Within harmonic transition-state theory on r2SCAN+rVV10//rev-vdW-DF2, the reaction Ru(CH3NC(CH3)NCH2)(Me-amd)* → Ru(Me-amd)* + CH3NC(CH3)NCH2* on Ru(0001) (Me-amd: N,N'-dimethylacetamidinate) (remark: the same calculation in rev-vdW-DF2 missed its lab check on barriers) is found to have a log10 of the forward rate constant in s⁻¹ at 200 °C of 4.6, a log10 of the forward rate constant in s⁻¹ at 300 °C of 6.6, a log10 of the forward rate constant in s⁻¹ at 400 °C of 8.0 and a lg(k<sub>rev</sub>/s⁻¹) at 300 °C, site-normalised, unit coverages of 5.1.